DFT results

| formula | symmetry | system | method | remark | result |
|---|---|---|---|---|---|
| cubic Cu1 Ga1 Pd2 | Fm-3m, No. 225 | - | DFT (r2SCAN) | - | electron occupation of the 4p subshell per gallium atom 2.3; Ga 4p-band center vs. EF (occupied states) -4.06 eV |
| orthorhombic Cu1 Dy1 S2 | Pnma, No. 62 | - | DFT (r2SCAN) | - | NN Cu–S separation 2.29 Å; NN Dy–S separation 2.66 Å |
| orthorhombic C1 N4 Sr4 | Pnma, No. 62 | - | DFT (r2SCAN) | - | electron effective mass along b 0.39 m₀; electron effective mass along [001] 0.52 m₀; electron effective mass me* along the a direction 0.57 m₀ |
| LaAl4Am3O12 | C2 | - | DFT (r2SCAN) | - | atomic volume 10.7 Å³ per atom |
| orthorhombic Al3 Si4 Y2 | Cmce, No. 64 | - | DFT (r2SCAN) | - | NN Al–Si separation 2.48 Å; NN Y–Si separation 3.02 Å |
| In2Se3 | R-3c | - | r2SCAN+rVV10 | - | electron occupation of the 5s subshell per indium atom 1.0; In 5s-band center vs. EF (occupied states) -5.59 eV; electron occupation of the 5p subshell per indium atom 1.6; electron occupation of the 4p subshell per selenium atom 4.5; Se 4p-band center vs. EF (occupied states) -2.07 eV |
| hexagonal Ag4 La1 Mg6 | P-6m2, No. 187 | - | DFT (r2SCAN) | - | bandwidth of hyperbolic dispersion 0.00 eV; average imaginary part of the interband relative permittivity (800–2500 nm) 42 |
| Y4RuPt3 | P4/mmm | - | DFT (r2SCAN) | - | electron occupation of the 4d subshell per yttrium atom 2.0; Y 4d-band center vs. EF (occupied states) -2.79 eV; electron occupation of the 4d subshell per ruthenium atom 7.5; Ru 4d-band center vs. EF (occupied states) -1.73 eV; electron occupation of the 5d subshell per platinum atom 9.0; Pt 5d-band center vs. EF (occupied states) -3.49 eV |
| monoclinic Ni5 V1 | C2/m, No. 12 | - | DFT (r2SCAN) | - | stiffness matrix element C46 0.0 GPa |
| Tl3La2TmS6 | C2/m | - | r2SCAN+rVV10 shifted to the HSE06 gap | 4f levels left out | calculated blueshift of the absorption onset from the bandgap 0.97 eV; direct absorption onset at α = 10 μm⁻¹ 3.79 eV; α at 589 nm (direct transitions only) 0.00 per μm; photovoltaic efficiency limit of a 0.5 μm film from direct optical transitions 2.3 % |
| tetragonal Rh3 Ti4 Zn1 | P4/mmm, No. 123 | - | DFT (r2SCAN) | - | unscreened free-electron (Drude) plasma energy 3.77 eV; lowest principal unscreened plasma frequency 3.44 eV; energy of the lowest plasmon mode 12.09 eV; total solar absorptance of an opaque surface 42 %; luminous transmittance of a 10 nm thick film 23 %; bandwidth of hyperbolic dispersion 0.00 eV |
| tetragonal Al2 Ca1 Sc1 | P4/mmm, No. 123 | - | DFT (r2SCAN) | - | modulus of rigidity (G) 32.8 GPa; elastic modulus 82.1 GPa; Poisson's ratio ν 0.25; theoretical density 2.61 g cm⁻³; bulk modulus under hydrostatic loading 54.5 GPa; elastic anisotropy (universal index) 6.4 |
| orthorhombic F6 O4 S1 Te2 | P2_12_12_1, No. 19 | - | DFT (r2SCAN) | - | density-of-states mass of conduction electrons 8.0 m₀; CB effective density of states at 300 K 5.7e+20 per cm³; E_CB2 − E_CB1 0.00 eV; hole effective mass 3.2 m₀; density-of-states mass md* for holes 4.3 m₀; valence band effective density of states Nv at 300 K 2.2e+20 per cm³ |
| trigonal Br6 I1 S1 Ta3 | P3m1, No. 156 | - | r2SCAN+rVV10 shifted to the HSE06 gap | - | RI (long-wavelength limit) 2.61; ε∞ 6.79; RI at 589 nm 2.49; long-wavelength birefringence 0.328; optical anisotropy Δn (589 nm) 0.567; direct absorption onset at α = 1 μm⁻¹ 1.58 eV |
| monoclinic O5 P1 V1 Zn1 | C2/c, No. 15 | - | r2SCAN+U | - | NN P–O separation 1.53 Å; NN Zn–O separation 1.84 Å; NN V–O separation 1.90 Å |
| Gd3Al5O12 garnet | - | 155Gd Mössbauer effect | DFT (r2SCAN) | - | Gd isomer shift relative to the SmPd3 source 0.53 mm/s; nuclear quadrupole coupling constant of gadolinium -6.97 mm/s; principal EFG component Vzz at the Gd site -15.8 ×10²¹ V/m²; η of the EFG at Gd 0.28 |
| monoclinic Co3 Mn3 O16 Sn2 | Cm, No. 8 | - | r2SCAN+U | - | stiffness matrix element C46 0.8 GPa |
| Sr2RhIr3 | R-3m | - | DFT (r2SCAN) | - | d ln μ/d ln V of the magnetic moment μ 4.58; bulk modulus under hydrostatic loading 148 GPa |
| LaMgGaGe2 | P3m1 | - | DFT (r2SCAN) | - | principal EFG component Vzz at the La site 1.48 ×10²¹ V/m²; η of the EFG at La 0.00; La quadrupolar coupling magnitude 7.39 MHz; La NQR frequency ν_NQR (highest line) 1.58 MHz; principal EFG component Vzz at the Mg site 0.33 ×10²¹ V/m²; η of the EFG at Mg 0.00 |
| CsBrF4 | Immm | - | r2SCAN shifted to the HSE06 gap | - | RI (long-wavelength limit) 1.64; ε∞ 2.71; RI at 589 nm 1.67; long-wavelength birefringence 0.319; optical anisotropy Δn (589 nm) 0.345; Abbe number (νd) 37 |
| matlockite (PbClF) | P4/nmm | - | DFT (r2SCAN) | - | average atomic basin volume of lead from Bader analysis 20.9 Å^3; average atomic basin volume of chlorine from Bader analysis 27.6 Å^3; average atomic basin volume of fluorine from Bader analysis 12.8 Å^3 |
| trigonal Cl6 Mg1 Pu1 Rb1 | P-31c, No. 163 | - | r2SCAN+U | - | μ_Pu 4.72 Bohr magnetons |
| SrZrF6 | R-3m | - | DFT (r2SCAN) | - | average partial charge on strontium by Bader partitioning 1.79 e; average partial charge on zirconium by Bader partitioning 2.87 e; average partial charge on fluorine by Bader partitioning -0.78 e |
| triclinic F4 H3 N1 Zr1 | P-1, No. 2 | - | r2SCAN+rVV10 | - | modulus of rigidity (G) 23.8 GPa; elastic modulus 59.9 GPa; Poisson's ratio ν 0.26; theoretical density 3.55 g cm⁻³; bulk modulus under hydrostatic loading 40.5 GPa; elastic anisotropy (universal index) 0.95 |
| BaPd3Al5 | Cmcm | - | DFT (r2SCAN) | - | principal EFG component Vzz at the Ba site 1.43 ×10²¹ V/m²; η of the EFG at Ba 0.57; Ba quadrupolar coupling magnitude 8.17 MHz; Ba NQR frequency ν_NQR (highest line) 4.30 MHz |
| orthorhombic Fr1 Lu1 Mn1 Se3 | Cmcm, No. 63 | - | r2SCAN+rVV10 | - | size of the spin moment per manganese atom with spin-orbit interaction included 4.11 Bohr magnetons |
| trigonal Ag1 Ir1 O6 Sb1 | P-31c, No. 163 | - | DFT (r2SCAN) | - | electron occupation of the 5p subshell per antimony atom 1.0; Sb 5p-band center vs. EF (occupied states) -5.82 eV; electron occupation of the 2p subshell per oxygen atom 4.9; O 2p-band center vs. EF (occupied states) -3.95 eV |
| orthorhombic Co1 Ge1 Li1 O4 | Imma, No. 74 | - | r2SCAN+U | - | principal EFG component Vzz at the Li site -0.006 ×10²¹ V/m²; η of the EFG at Li 0.39; Li quadrupolar coupling magnitude 0.0057 MHz; Li NQR frequency ν_NQR (highest line) 0.0029 MHz; principal EFG component Vzz at the Co site 1.15 ×10²¹ V/m²; η of the EFG at Co 0.12 |
| BaRh3P2 | C2/m | - | DFT (r2SCAN) | - | density of states at the Fermi level 0.49 per eV per atom |
| Pt7Sb | Fm-3m | - | DFT (r2SCAN) | - | Pt 5d partial density of states at the Fermi level per eV per Pt atom 1.25; Sb 5s partial density of states at the Fermi level per eV per Sb atom 0.047; Sb 5p partial density of states at the Fermi level per eV per Sb atom 0.22 |
| tetragonal Al4 Cu3 In1 La2 | P-4m2, No. 115 | - | DFT (r2SCAN) | - | average partial charge on lanthanum by Bader partitioning 1.42 e; average partial charge on copper by Bader partitioning -1.66 e; average partial charge on indium by Bader partitioning -1.03 e; average partial charge on aluminum by Bader partitioning 0.79 e |
| monoclinic C20H14O2S2 | C2/c, No. 15 | - | r2SCAN+rVV10 | - | formation energy relative to the convex hull 196 meV atom⁻¹; cohesive energy per atom 5.29 eV/atom; theoretical density 1.50 g cm⁻³ |